First-principles data

* thermal ALD of Ru on Ru(0001) from RuOF4, then SiH4, doses: 10 Pa for 2 s then 100 Pa for 10 s, with 5 s purges: a mean-field microkinetic model on RPBE//rev-vdW-DF2 (worse than guessing on published processes) (remark: this model missed its lab check; some by-products' volatility is assumed; no growth of Ru, with solid SiO2 favoured; that may be false, as this functional puts deposition too far uphill; not yet steady) net Ru gain per ALD cycle at a substrate temperature of 200 °C 0.00 atoms/nm²